| Crystal | Space group | System | Theory | Remark | Result | experiment |
|---|---|---|---|---|---|---|
| LiGe3N4 | Pca21 | - | Meep, on r2SCAN+rVV10 with the gap of HSE06 | - | ER of the wire-grid polarizer (WGP) at 193 nm 32.6 dB; transmission of the wire grid at 193 nm 20 % | - |
| orthorhombic ThYB₅ | Pnma | - | DFT-r2SCAN | - | magnetization M 0.00 μ_B/atom | - |
| zinc-blende germanium carbide | F-43m | - | DFT-r2SCAN | - | computed direct band gap 3.76 eV | - |
| tetragonal Zn₂Be₅Cu₂Ni₅ | P4/mmm | - | r2SCAN with the coupling to phonons | - | γ (r2SCAN) 10.15 mJ/(mol K²) | - |
| monoclinic Sn₈Ti₂O₅ | P2₁ | - | DFT-r2SCAN | - | modulus of elasticity in shear 33 GPa; Young's modulus of elasticity 81 GPa | - |
| hexagonal OsRuRe₆ | P-6m2 | - | DFT-HSE06 | - | magnetization M 0.00 μ_B/atom | - |
| rhombohedral phosphoryl nitride | R32 | - | DFT-r2SCAN | - | K_0 100 GPa | PON (cristobalite-type, I-42d): bulk modulus = 80 GPa (298 K, rough Birch-Murnaghan fit to all P-V data, including above the 12-20 GPa transition, synchrotron X-ray diffraction compression) |
| orthorhombic Ti₃Hf₂GeO₁₂ | Cmm2 | - | DFT-r2SCAN | - | LTC in the direction of easiest heat flow at room temperature from the phonon Boltzmann equation at the r2SCAN level 3.81 W/m-K | - |
| Sr2Sc2Ta3Fe2Co2Sb5S2 | I-4m2 | - | DFT-r2SCAN | - | magnetization M 0.00 μ_B/atom | - |
| orthorhombic ordered VI₂.₅Br₀.₅ | Pmmn | - | r2SCAN+rVV10 | the magnetic order is undecided | magnetization M 0.50 μ_B/atom | - |
| cubic GaBe₂Ta₃C | Fd-3m | - | DFT-PBEsol | - | mean atomic volume 12.9 A^3/atom | - |
| SrGa2 | P6/mmm | spin-orbit: if heavy | DFT-r2SCAN | - | electrical resistivity due to phonon scattering at room temperature along the least resistive direction 22.16 micro-ohm cm; ratio of the resistivity along the least conductive direction to that along the most conductive 2.44; r2SCAN Ziman electron-phonon resistivity at 77 K, SOC-corrected where applicable 4.95 micro-ohm cm; phonon-limited TCR at room temperature (r2SCAN, including any SOC correction) 0.354 % per K; electron transport relaxation time τ_tr at room temperature (Drude model, r2SCAN, incl. any SOC correction) 11.7 fs; plasma frequency (r2SCAN, with any SOC correction) 3.89 eV | - |
| Na4Ca4Mn8Sn3Sb5 | P4mm | - | DFT-r2SCAN | - | density ρ 4.64 g/cm³; ΔE vs. competing phases 22 meV/atom; cohesive energy per atom 3.08 eV/atom; total DOS at the Fermi energy 0.32 per eV per atom | - |
| tetragonal CuAg₄I₅ | P4/n | - | DFT-r2SCAN | - | high-frequency dielectric constant ε_∞ (r2SCAN) 5.15 | - |
| orthorhombic ordered Mg₀.₂Zn₀.₈O | Cmc2₁ | - | DFT-r2SCAN | - | mean atomic volume 11.8 A^3/atom | - |
| rhombohedral Ta₂KRbO₆ | R3m | - | DFT-r2SCAN | - | magnetization M 0.00 μ_B/atom | - |
| tetragonal Al₂GaMg | P4/mmm | (112)-oriented surface | r2SCAN+rVV10 | - | WF 4.18 eV | - |
| monoclinic K₂I₄O₁₁ | C2/c | - | DFT-HSE06 | - | mean atomic volume 21.5 A^3/atom | - |
| SnTe | R3m | temperature: 300, bands: hse06, carriers: holes, doping: 19 | phonons at Γ and the response to a field (r2SCAN) | - | static permittivity entered in the AMSET transport calculation 176.3; effective polar optical phonon energy ħω_po 15 meV | - |
| tetragonal CoKO₂ | I-42d | - | r2SCAN+U+rVV10 | - | density ρ 3.73 g/cm³; ΔE vs. competing phases 23 meV/atom | CoKO2 (tetragonal, P4/nmm): density = 3.65 g/cm³ (powder, directly measured, not X-ray density) |
| OsW2Te4 | P-1 | temperature: 600, bands: hse06, carriers: holes, doping: 19 | r2SCAN's bands fitted to HSE06's (with spin-orbit coupling) | - | HSE06 band gap of the underlying bands, including spin–orbit coupling 0.49 eV | - |
| Mg3B2O2 | R-3m | - | r2SCAN with the coupling to phonons | - | Sommerfeld coefficient γ (r2SCAN, SOC-corrected where applicable) 2.57 mJ/(mol K²) | - |
| tetragonal W₅Nb₄La₄O₂₇ | P4/mmm | - | DFT-r2SCAN | - | density ρ 6.91 g/cm³; cohesive energy per atom 6.79 eV/atom; total DOS at the Fermi energy 0.203 per eV per atom | - |
| Mg2AuGa8 | P4/mmm | - | DFT-r2SCAN | - | modulus of elasticity in shear 6 GPa; Young's modulus of elasticity 18 GPa | - |